Simulation summary

| crystal | system | theory | remark | binding energy E_b (isolated defects minus complex) for Al_Hf^{-1} + Ca_Hf^{0} → (Al_Hf-Ca_Hf)^{-1} [eV] |
|---|---|---|---|---|
| baddeleyite-type hafnium dioxide | Al dopant on a Hf site adjacent to a Ca dopant on a Hf site | r²SCAN | the host may rearrange around Al_Hf–Ca_Hf(-1); the host may rearrange around Ca_Hf(0) | 1.29 |